We ran r2SCAN+rVV10 on the cubic La3PbC (110) surface (Pm-3m) (remark: perhaps lowered by a distortion) and found that its specific surface energy is 0.99 J/m2.
We ran DFT (r2SCAN) on the orthorhombic PdPtSi (001) surface (Pnma) and found that its specific surface energy is 1.54 J/m2.
We ran DFT (r2SCAN) on the rhombohedral NaAc4AsTe4 (0001) surface (R-3m) (another cut) and found that its specific surface energy is 0.45 J/m2.
We ran DFT (r2SCAN) on the tetragonal Ce3Pa17 (001) surface (P4/mmm) and found that its specific surface energy is 1.02 J/m2.
We ran r2SCAN+rVV10 on the orthorhombic Lu4In2Se7 (010) surface (Amm2) (another cut) and found that its specific surface energy is 0.49 J/m2.
We ran r2SCAN+rVV10 on the orthorhombic BaTiO3 (010) surface (Cmcm) and found that its specific surface energy is 0.54 J/m2.
When the tetragonal CsTc2P2 (001) surface (I4/mmm) is calculated with DFT-PBE, the specific surface energy is 0.25 J/m2.
When the trigonal PdPtCu (01-12) surface (P-3m1) is calculated with DFT (r2SCAN), the specific surface energy is 1.63 J/m2.